Na₄GeO₄ (space group P-1), aluminum on the germanium site, in the growth that favours it most
functional: r2SCAN with HSE06 band edges
remark: further charges may be stable
formation energy (E_F = E_g/2): 0.33 eV

6H-Ba₄Ta₂O₉ (space group P6₃/m), lanthanum on the barium site, site 2b at 0 0 0, in the growth that favours it most
functional: r2SCAN with HSE06 band edges
remark: further charges may be stable
formation energy (E_F = E_g/2): -0.77 eV

Be₂SeS (space group I-42d), interstitial selenium, in the growth that favours it most
functional: r2SCAN with HSE06 band edges
formation energy (E_F = E_g/2): 4.01 eV

β-Si3N4 (space group P63/m), Y on Si's site, in the growth that favours it most
functional: r2SCAN with HSE06 band edges
formation energy (E_F = E_g/2): 3.24 eV

BaHfN₂ (space group P4/nmm), hafnium vacancy, in the growth that favours it most
functional: r2SCAN with HSE06 band edges
formation energy (E_F = E_g/2): 5.15 eV

TiSnO₄ (space group I4₁md), interstitial titanium, in the growth that favours it most
functional: r2SCAN with HSE06 band edges
remark: further charges may be stable
formation energy (E_F = E_g/2): -1.85 eV

K₅Na₃Mo₄O₁₆ (space group P1), niobium on the molybdenum site, site 1a at 0.01 1.01 0.72, in the growth that favours it most
functional: r2SCAN with HSE06 band edges
remark: further charges may be stable
formation energy (E_F = E_g/2): 1.28 eV

Ti3O3N2 (space group Cm), O on N's site, site 2a at 0.82 0 0.06, in equilibrium with the phases into which the crystal would decompose
functional: r2SCAN with HSE06 band edges
remark: further charges may be stable
formation energy (E_F = E_g/2): -1.06 eV

Ba2Sc2(B2O5)(BO3)2 (space group C2/c), Zr on Sc's site, site 4c at 0.25 0.25 0, in the growth that favours it most
functional: r2SCAN with HSE06 band edges
remark: further charges may be stable
formation energy (E_F = E_g/2): -0.44 eV

TmAcWO₆ (space group P312), manganese on the tungsten site, in the growth that favours it most
functional: r2SCAN with HSE06 band edges
formation energy (E_F = E_g/2): 1.49 eV

HfO2 (space group P42/nmc), Sc on Hf's site, in the growth that favours it most
functional: r2SCAN with HSE06 band edges
formation energy (E_F = E_g/2): -0.46 eV

MgP₂O₆ (space group C2/c), nitrogen on the oxygen site, site 8f at 0.08 0.11 0.15, in the growth that favours it most
functional: r2SCAN with HSE06 band edges
remark: further charges may be stable
formation energy (E_F = E_g/2): 1.14 eV

CaAs₂O₆ (space group P-31m), tungsten on the arsenic site, in the growth that favours it most
functional: r2SCAN with HSE06 band edges
remark: further charges may be stable
formation energy (E_F = E_g/2): 0.97 eV

Ba2InTaO6 (space group Fm-3m), W on Ta's site, in the growth that favours it most
functional: r2SCAN with HSE06 band edges
remark: further charges may be stable
formation energy (E_F = E_g/2): -0.42 eV

BaTiO₃ (space group C222₁), interstitial barium, in the growth that favours it most
functional: r2SCAN with HSE06 band edges
formation energy (E_F = E_g/2): 3.86 eV

alpha-Mg₂GeO₄, antimony on the germanium site, in the growth that favours it most
functional: r2SCAN with HSE06 band edges
formation energy (E_F = E_g/2): 1.38 eV

beta-Al2TiO5 (space group Cmcm), Si on Al's site, in the growth that favours it most
functional: r2SCAN with HSE06 band edges
remark: further charges may be stable
formation energy (E_F = E_g/2): -0.61 eV

Pb₄ZrTi₃O₁₂ (space group I4mm), aluminum on the titanium site, site 4b at 0 0.5 0.27, in the growth that favours it most
functional: r2SCAN with HSE06 band edges
remark: further charges may be stable
formation energy (E_F = E_g/2): 0.20 eV

Sr₂Bi₂O₅ (space group P2₁/m), bismuth on the strontium site, site 2e at 0.11 0.25 0.15, in the growth that favours it most
functional: r2SCAN with HSE06 band edges
remark: further charges may be stable
formation energy (E_F = E_g/2): 0.23 eV

La₂W₂O₉ (space group P-1), chlorine on the oxygen site, site 2i at 0.23 0.82 0.09, in the growth that favours it most
functional: r2SCAN with HSE06 band edges
remark: further charges may be stable
formation energy (E_F = E_g/2): 0.12 eV

MgBe₂Te₃ (space group Cc), interstitial beryllium, in the growth that favours it most
functional: r2SCAN+rVV10 with HSE06 band edges
formation energy (E_F = E_g/2): 3.03 eV

SrCa₂P₂ (space group P-3m1), manganese on the calcium site, in the growth that favours it most
functional: r2SCAN+rVV10 with HSE06 band edges
formation energy (E_F = E_g/2): 0.68 eV

beta-YF₃, titanium on the yttrium site, in the growth that favours it most
functional: r2SCAN with HSE06 band edges
remark: further charges may be stable
formation energy (E_F = E_g/2): 0.92 eV

paracelsian-type SrGa₂Si₂O₈, magnesium on the gallium site, site 4e at 0.43 0.07 0.73, in the growth that favours it most
functional: r2SCAN with HSE06 band edges
formation energy (E_F = E_g/2): 0.88 eV